DFT results

PdAgZn5 (Imma) | r2SCAN meta-GGA | electron occupation of the 4d subshell per palladium atom: 9.6 | band center ε_4d − E_F of occupied Pd states: -3.48 eV | electron occupation of the 4d subshell per silver atom: 9.9 | band center ε_4d − E_F of occupied Ag states: -5.15 eV | electron occupation of the 3d subshell per zinc atom: 10 | band center ε_3d − E_F of occupied Zn states: -7.61 eV
monoclinic VHgBr₂ (P2/c) | r2SCAN+U+rVV10 | electron occupation of the 5d subshell per mercury atom: 10 | occupied Hg 5d band center relative to the valence band maximum: -4.81 eV | electron occupation of the 3d subshell per vanadium atom: 3.7 | occupied V 3d band center relative to the valence band maximum: -1.32 eV | electron occupation of the 4p subshell per bromine atom: 5.4 | occupied Br 4p band center relative to the valence band maximum: -3.80 eV
orthorhombic MnYSr₂S₅ (Cmc2₁) | r2SCAN meta-GGA | electron occupation of the 4d subshell per yttrium atom: 1.8 | electron occupation of the 3d subshell per manganese atom: 5.3 | occupied Mn 3d band center relative to the valence band maximum: -2.80 eV | electron occupation of the 3p subshell per sulfur atom: 5.0 | occupied S 3p band center relative to the valence band maximum: -2.24 eV
monoclinic VSnSe₄ (C2/m) | r2SCAN+rVV10 | electron occupation of the 5s subshell per tin atom: 1.3 | band center ε_5s − E_F of occupied Sn states: -7.68 eV | electron occupation of the 5p subshell per tin atom: 2.1 | electron occupation of the 3d subshell per vanadium atom: 3.6 | band center ε_3d − E_F of occupied V states: -1.87 eV | electron occupation of the 4p subshell per selenium atom: 4.4
Pb2CuUS5 (Cmc21) | r2SCAN meta-GGA | electron occupation of the 6s subshell per lead atom: 1.9 | occupied Pb 6s band center relative to the valence band maximum: -7.42 eV | electron occupation of the 6p subshell per lead atom: 1.4 | electron occupation of the 3d subshell per copper atom: 9.6 | occupied Cu 3d band center relative to the valence band maximum: -1.96 eV | electron occupation of the 6d subshell per uranium atom: 2.6
monoclinic In₃TaTi₆ (P2₁/m) | r2SCAN meta-GGA | electron occupation of the 3d subshell per titanium atom: 2.9 | band center ε_3d − E_F of occupied Ti states: -1.27 eV | electron occupation of the 5d subshell per tantalum atom: 4.2 | band center ε_5d − E_F of occupied Ta states: -1.40 eV | electron occupation of the 5s subshell per indium atom: 1.2 | band center ε_5s − E_F of occupied In states: -6.15 eV
orthorhombic InTi₃O (Imma) | r2SCAN meta-GGA | electron occupation of the 2p subshell per oxygen atom: 4.9 | band center ε_2p − E_F of occupied O states: -7.80 eV
orthorhombic SnCdSBr₂ (Cmcm) | r2SCAN+rVV10 | electron occupation of the 4d subshell per cadmium atom: 10 | occupied Cd 4d band center relative to the valence band maximum: -7.93 eV | electron occupation of the 5s subshell per tin atom: 1.9 | occupied Sn 5s band center relative to the valence band maximum: -4.81 eV | electron occupation of the 5p subshell per tin atom: 1.6 | electron occupation of the 3p subshell per sulfur atom: 4.8
triclinic C₁₅H₁₄BrNO₃ (P1̄) | r2SCAN+rVV10 | electron occupation of the 2p subshell per carbon atom: 2.7 | occupied C 2p band center relative to the valence band maximum: -5.68 eV | electron occupation of the 1s subshell per hydrogen atom: 0.6 | occupied H 1s band center relative to the valence band maximum: -5.87 eV | electron occupation of the 2p subshell per oxygen atom: 4.1 | occupied O 2p band center relative to the valence band maximum: -4.83 eV
Sr2Ir2InSn3 (Cm) | r2SCAN meta-GGA | electron occupation of the 5d subshell per iridium atom: 8.3 | band center ε_5d − E_F of occupied Ir states: -2.43 eV | electron occupation of the 5s subshell per indium atom: 1.3 | band center ε_5s − E_F of occupied In states: -5.62 eV | electron occupation of the 5p subshell per indium atom: 2.3 | band center ε_5p − E_F of occupied In states: -2.76 eV
ZnGeF6 (P-31c) | r2SCAN meta-GGA | electron occupation of the 2p subshell per fluorine atom: 5.6 | occupied F 2p band center relative to the valence band maximum: -2.05 eV
Y3CuGa3Ge2 (P-62m) | r2SCAN meta-GGA | electron occupation of the 4d subshell per yttrium atom: 2.2 | band center ε_4d − E_F of occupied Y states: -2.68 eV | electron occupation of the 3d subshell per copper atom: 9.7 | band center ε_3d − E_F of occupied Cu states: -3.74 eV | electron occupation of the 4s subshell per gallium atom: 1.1 | band center ε_4s − E_F of occupied Ga states: -6.61 eV
tetragonal HfRa₂Se₂S₂ (I4/mmm) | r2SCAN+rVV10 | electron occupation of the 5d subshell per hafnium atom: 2.7 | electron occupation of the 4p subshell per selenium atom: 5.2 | occupied Se 4p band center relative to the valence band maximum: -1.20 eV | electron occupation of the 3p subshell per sulfur atom: 4.9 | occupied S 3p band center relative to the valence band maximum: -2.48 eV
tetragonal RuMnTaHf (P4mm) | r2SCAN meta-GGA | electron occupation of the 4d subshell per ruthenium atom: 7.3 | band center ε_4d − E_F of occupied Ru states: -3.19 eV
hexagonal PbNiLu (P6̄2m) | r2SCAN meta-GGA | electron occupation of the 6s subshell per lead atom: 1.4 | band center ε_6s − E_F of occupied Pb states: -9.42 eV | electron occupation of the 6p subshell per lead atom: 2.9 | band center ε_6p − E_F of occupied Pb states: -3.10 eV
RbTl(BH4)2 (R-3m) | r2SCAN meta-GGA | electron occupation of the 2p subshell per boron atom: 2.8 | occupied B 2p band center relative to the valence band maximum: -1.30 eV | electron occupation of the 1s subshell per hydrogen atom: 1.0 | occupied H 1s band center relative to the valence band maximum: -2.53 eV
TlCd3O4 (Pmn21) | r2SCAN meta-GGA | electron occupation of the 6s subshell per thallium atom: 1.2 | band center ε_6s − E_F of occupied Tl states: -5.87 eV | electron occupation of the 6p subshell per thallium atom: 0.9 | band center ε_6p − E_F of occupied Tl states: -4.64 eV | electron occupation of the 4d subshell per cadmium atom: 9.9 | band center ε_4d − E_F of occupied Cd states: -8.40 eV
orthorhombic PdYb₂Ge₆ (Amm2) | r2SCAN meta-GGA | electron occupation of the 5d subshell per ytterbium atom: 1.9 | band center ε_5d − E_F of occupied Yb states: -3.83 eV | electron occupation of the 4f subshell per ytterbium atom: 13.7 | band center ε_4f − E_F of occupied Yb states: -0.34 eV | electron occupation of the 4d subshell per palladium atom: 9.2 | band center ε_4d − E_F of occupied Pd states: -4.06 eV
monoclinic GaNiLa₃ (C2/m) | r2SCAN meta-GGA | electron occupation of the 5d subshell per lanthanum atom: 2.3 | band center ε_5d − E_F of occupied La states: -1.59 eV | electron occupation of the 4f subshell per lanthanum atom: 0.2 | band center ε_4f − E_F of occupied La states: -1.20 eV | electron occupation of the 3d subshell per nickel atom: 8.8 | band center ε_3d − E_F of occupied Ni states: -1.85 eV
tetragonal Ga₂Rh₅Ca₂Ge (P4/mbm) | r2SCAN meta-GGA | electron occupation of the 4s subshell per germanium atom: 1.4 | band center ε_4s − E_F of occupied Ge states: -9.54 eV | electron occupation of the 4p subshell per germanium atom: 2.8 | band center ε_4p − E_F of occupied Ge states: -3.88 eV
hexagonal Zn₂Ni₆Fe (P6̄2m) | r2SCAN meta-GGA | electron occupation of the 3d subshell per iron atom: 6.6 | band center ε_3d − E_F of occupied Fe states: -3.38 eV | electron occupation of the 3d subshell per nickel atom: 8.9 | band center ε_3d − E_F of occupied Ni states: -1.90 eV | electron occupation of the 3d subshell per zinc atom: 10 | band center ε_3d − E_F of occupied Zn states: -7.49 eV
monoclinic Nb₃In₂F₉ (C2/m) | r2SCAN meta-GGA | electron occupation of the 5s subshell per indium atom: 1.7 | occupied In 5s band center relative to the valence band maximum: -3.18 eV | electron occupation of the 5p subshell per indium atom: 0.5 | occupied In 5p band center relative to the valence band maximum: -4.81 eV | electron occupation of the 4d subshell per niobium atom: 3.2 | occupied Nb 4d band center relative to the valence band maximum: -3.41 eV
orthorhombic InCd₂Ca₃ (Cmmm) | r2SCAN meta-GGA | electron occupation of the 4d subshell per cadmium atom: 10 | band center ε_4d − E_F of occupied Cd states: -8.97 eV | electron occupation of the 5s subshell per indium atom: 1.7 | band center ε_5s − E_F of occupied In states: -5.23 eV | electron occupation of the 5p subshell per indium atom: 3.3 | band center ε_5p − E_F of occupied In states: -1.40 eV
orthorhombic yttrium molybdate (Pbcn) | r2SCAN meta-GGA | electron occupation of the 4d subshell per yttrium atom: 1.0 | occupied Y 4d band center relative to the valence band maximum: -2.31 eV | electron occupation of the 4d subshell per molybdenum atom: 3.4 | occupied Mo 4d band center relative to the valence band maximum: -3.29 eV | electron occupation of the 2p subshell per oxygen atom: 4.8 | occupied O 2p band center relative to the valence band maximum: -1.57 eV
Ba2P2TeO9 (P-1) | r2SCAN meta-GGA | electron occupation of the 5p subshell per barium atom: 5.9 | occupied Ba 5p band center relative to the valence band maximum: -10.14 eV | electron occupation of the 3p subshell per phosphorus atom: 1.1 | occupied P 3p band center relative to the valence band maximum: -4.71 eV | electron occupation of the 5s subshell per tellurium atom: 1.5 | occupied Te 5s band center relative to the valence band maximum: -8.49 eV
monoclinic Au₃V₄Nb₂C₃ (C2/c) | r2SCAN meta-GGA | electron occupation of the 4d subshell per niobium atom: 4.1 | band center ε_4d − E_F of occupied Nb states: -3.24 eV | electron occupation of the 3d subshell per vanadium atom: 3.9 | band center ε_3d − E_F of occupied V states: -2.44 eV | electron occupation of the 5d subshell per gold atom: 9.6 | band center ε_5d − E_F of occupied Au states: -4.91 eV
monoclinic OsPb₂KO₆ (P2₁/c) | r2SCAN meta-GGA | electron occupation of the 3p subshell per potassium atom: 5.9 | band center ε_3p − E_F of occupied K states: -13.29 eV | electron occupation of the 6s subshell per lead atom: 1.7 | band center ε_6s − E_F of occupied Pb states: -6.72 eV | electron occupation of the 6p subshell per lead atom: 0.9 | band center ε_6p − E_F of occupied Pb states: -4.03 eV
orthorhombic GaZn₅Au₆ (Cmmm) | r2SCAN meta-GGA | electron occupation of the 5d subshell per gold atom: 9.7 | band center ε_5d − E_F of occupied Au states: -5.25 eV | electron occupation of the 3d subshell per zinc atom: 10 | band center ε_3d − E_F of occupied Zn states: -8.01 eV | electron occupation of the 4s subshell per gallium atom: 1.5 | band center ε_4s − E_F of occupied Ga states: -7.05 eV
Ti3Al2Sn (Cmmm) | r2SCAN meta-GGA | electron occupation of the 5p subshell per tin atom: 3.0 | band center ε_5p − E_F of occupied Sn states: -3.66 eV
GdCuOS (P4/nmm) | r2SCAN meta-GGA | electron occupation of the 5d subshell per gadolinium atom: 1.3 | occupied Gd 5d band center relative to the valence band maximum: -4.19 eV | electron occupation of the 4f subshell per gadolinium atom: 7.1 | occupied Gd 4f band center relative to the valence band maximum: -4.35 eV | electron occupation of the 3d subshell per copper atom: 9.8 | occupied Cu 3d band center relative to the valence band maximum: -2.11 eV
rhombohedral ULa₃Rb₃S₈ (R3̄m) | r2SCAN+rVV10 | electron occupation of the 4p subshell per rubidium atom: 6.0 | occupied Rb 4p band center relative to the valence band maximum: -11.34 eV | electron occupation of the 5d subshell per lanthanum atom: 1.7 | electron occupation of the 4f subshell per lanthanum atom: 0.2 | occupied La 4f band center relative to the valence band maximum: -2.18 eV | electron occupation of the 6d subshell per uranium atom: 2.3
RbCrOsO6 (P312) | r2SCAN meta-GGA | electron occupation of the 4p subshell per rubidium atom: 6.0 | occupied Rb 4p band center relative to the valence band maximum: -9.47 eV | electron occupation of the 3d subshell per chromium atom: 4.0 | occupied Cr 3d band center relative to the valence band maximum: -2.72 eV | electron occupation of the 5d subshell per osmium atom: 4.8 | occupied Os 5d band center relative to the valence band maximum: -6.46 eV